DFT results

hexagonal gallium(III) sulfide by DFT-r2SCAN => magnetic moment per atom 0.0 μB/atom
ZrRhAs in F-43m by DFT-r2SCAN => magnetic moment per atom 0.0 μB/atom
MoAl3 in Immm by DFT-r2SCAN => magnetic moment per atom 0.0 μB/atom
stannite-type Cu2HgSiTe4 by r²SCAN+rVV10 => magnetic moment per atom 0.0 μB/atom
antiperovskite Ti3InC by DFT-r2SCAN => magnetic moment per atom 0.0 μB/atom
Sc2Ni3Si in P63/mmc by DFT-r2SCAN => magnetic moment per atom 0.0 μB/atom
TmAgSn in P63mc by r²SCAN+rVV10 (remark: 4f moments left out) => magnetic moment per atom 0.0 μB/atom
ordered SnSe0.0625S1.9375 in R3m by r²SCANh => magnetic moment per atom 0.0 μB/atom
NiF3 in R-3 by DFT-r2SCAN => magnetic moment per atom 0.2 μB/atom
Ta3Cr3N in Fd-3m by DFT-PBEsol => magnetic moment per atom 0.0 μB/atom
Al2Te4O11 in P1 by r²SCAN+D4 => magnetic moment per atom 0.0 μB/atom
LaYO2(O2) in C2/m by DFT-r2SCAN => magnetic moment per atom 0.0 μB/atom
In3AsSe3 in Cm by r²SCAN+rVV10 => magnetic moment per atom 0.0 μB/atom
ScV6Ge6 in P6/mmm by DFT-r2SCAN => magnetic moment per atom 0.0 μB/atom
ordered In0.5Al0.5Sb in I-42d by r²SCAN+rVV10 => magnetic moment per atom 0.0 μB/atom
Y2AgSe in P63/mmc by DFT-r2SCAN (remark: the magnetic order is undecided) => magnetic moment per atom 0.0 μB/atom